When the reaction (CH3)2NNH2* → CH3N(CH2)NH2* + H* on Mo(110) precovered with 1.7 PhEt per nm² (1.75 nm² cell, PhEt: ethylbenzene) is calculated with harmonic transition-state theory on RPBE//rev-vdW-DF2 (remark: the search may have missed a lower arrangement of the layer; any barrier to entering the layer is left out; may be too fast, as any rise to the separated fragments isn't counted), the base-10 logarithm of the reaction probability per incident gas molecule at 300 °C, if not blocked by the layer is -9.7.
When the reaction Ir(C2H4)2(acac)* → Ir(C2H4)2* + acac* on Ir(211) precovered with 6.6 CH3 per nm² (1.82 nm² cell, acac: acetylacetonate) is calculated with harmonic transition-state theory on r2SCAN+rVV10//rev-vdW-DF2 (remark: the same calculation in rev-vdW-DF2 missed its lab check on clean surfaces' barriers; the barrier may be far too high, as the path may not begin at the reactant's lowest pose; any barrier to entering the layer is left out; DFT didn't follow the whole path; may be too fast, as any rise to the separated fragments isn't counted), the base-10 logarithm of the reaction probability per incident gas molecule at 300 °C, if not blocked by the layer is -4.2.
When the reaction HCOOH* → CHOH* + O* on Ru(10-15) precovered with 5.9 C2H5 per nm² (1.35 nm² cell) is calculated with harmonic transition-state theory on optB88-vdW//rev-vdW-DF2 (remark: the same calculation in rev-vdW-DF2 missed its lab check on clean surfaces' barriers; the layer has a lower arrangement that the search missed; the layer rearranges into a higher form than its reference, and a lower one may exist; the search may have missed a lower arrangement of the layer), the base-10 logarithm of the reaction probability per incident gas molecule at 300 °C, if not blocked by the layer is -9.5.
When H2* → 2 H* on MeCp-precovered Rh(211) (2.2 MeCp nm⁻²) (lateral cell area: 1.78 nm²) is calculated with harmonic transition-state theory on rev-vdW-DF2 (remark: this method missed its lab check on clean surfaces' barriers; any barrier to entering the layer is left out; no saddle, as the path falls straight to the products), the base-10 logarithm of the reaction probability per incident gas molecule at 300 °C, if not blocked by the layer is 0.0.